Computed values

## Ba2CaO2I2 (I4/mmm)
r2SCAN meta-GGA results
computed lowest direct bandgap: 3.70 eV

## Ce3Y5O13 (R-3)
HSE06 hybrid DFT results
computed lowest direct bandgap: 0.40 eV

## Bi2SeS2 (Pnma)
HSE06 hybrid DFT results
computed lowest direct bandgap: 1.91 eV

## NaMgSb (P4/nmm)
HSE06 hybrid DFT results
computed lowest direct bandgap: 1.71 eV

## Bi4PdO5(SO4)2 (P-4)
HSE06 hybrid DFT results
computed lowest direct bandgap: 2.30 eV

## PbMg23N16 (P1)
r2SCANh results
computed lowest direct bandgap: 2.05 eV
ρ: 3.29 g/cc

## Ba2CuMgO2TeF (P4/nmm)
HSE06+D3 results
computed lowest direct bandgap: 2.11 eV
computed band gap with SOC: 1.87 eV
ρ: 6.29 g/cc
decomposition energy (negative if stable): 80 meV per atom

## Ni(C4H6N8)(N3)2 (P-1)
HSE06 hybrid DFT results
computed lowest direct bandgap: 4.41 eV

## beryllium fluoride (Cmcm)
HSE06 hybrid DFT results
computed lowest direct bandgap: 10.91 eV

## BaVO2(SeO3)F (Pbca)
HSE06 hybrid DFT results
computed lowest direct bandgap: 4.57 eV

## actinium oxide (Ia-3)
HSE06 hybrid DFT results
computed lowest direct bandgap: 4.10 eV

## Hg8Cd7PdO16 (P21/c)
HSE06 hybrid DFT results
computed lowest direct bandgap: 1.56 eV
ρ: 8.64 g/cc
decomposition energy (negative if stable): 28 meV per atom

## Ag2HgSnTe2Se2 (C2)
HSE06 hybrid DFT results
computed lowest direct bandgap: 0.45 eV

## GaAl(NH3)Se3 (P21)
HSE06 hybrid DFT results
computed lowest direct bandgap: 1.91 eV

## Ba10(AsO4)6(O2) (P-3)
HSE06 hybrid DFT results
computed lowest direct bandgap: 4.05 eV

## MgZnGa2Al2Te2Se6 (C2)
HSE06 hybrid DFT results
computed lowest direct bandgap: 2.62 eV
computed band gap with SOC: 2.46 eV

## Bi2Ge2S5 (P-3m1)
HSE06 hybrid DFT results
computed lowest direct bandgap: 0.98 eV

## Ca7H12F2 (C2/m)
HSE06 hybrid DFT results
computed lowest direct bandgap: 2.95 eV

## K7La5H2O10 (C2/m)
HSE06 hybrid DFT results
computed lowest direct bandgap: 3.97 eV
computed band gap with SOC: 3.97 eV

## Hf2Pt2AlSb (I-42d)
HSE06 hybrid DFT results
computed lowest direct bandgap: 1.35 eV
computed band gap with SOC: 1.24 eV

## Na3Al5Se8 (P422)
HSE06 hybrid DFT results
computed lowest direct bandgap: 2.86 eV
computed band gap with SOC: 2.81 eV

## LaAlN2 (I-42d)
HSE06 hybrid DFT results
computed lowest direct bandgap: 3.43 eV
computed band gap with SOC: 3.19 eV
ρ: 5.76 g/cc
decomposition energy (negative if stable): 179 meV per atom

## Cu6Ge5O14(CO4) (P1)
r2SCANh results
computed lowest direct bandgap: 3.21 eV
ρ: 3.63 g/cc
decomposition energy (negative if stable): 84 meV per atom

## NiHfW3O12 (R-3)
HSE06 hybrid DFT results
computed lowest direct bandgap: 5.27 eV
ρ: 5.11 g/cc
decomposition energy (negative if stable): -4 meV per atom